DFT results

crystal  symmetry  theory  energy of formation [eV/atom]
Sn₇CdO₈  Cm, no. 8  rev-vdW-DF2  -1.28